According to r2SCAN, a Si dangling bond (backed by three Si) with added F near the interface of SiO2 on Si0.75Ge0.25(001) strained to Si (d_int = 0.8 Å (in Si0.75Ge0.25, from interface #2)) (remark: one site in one model; the site was built around H, so may be tight; a lower structure may be missing; not checked against measurements) has a binding energy (positive if bound) relative to interstitial F 8.4 Å into the Si0.75Ge0.25 (Fermi level at the VBM of Si0.75Ge0.25) of 2.63 eV, a binding energy (positive if bound) relative to interstitial F 8.4 Å into the Si0.75Ge0.25 (Fermi level at mid-gap of Si0.75Ge0.25) of 2.91 eV and a binding energy (positive if bound) relative to interstitial F 8.4 Å into the Si0.75Ge0.25 (Fermi level at the CBM of Si0.75Ge0.25) of 2.60 eV.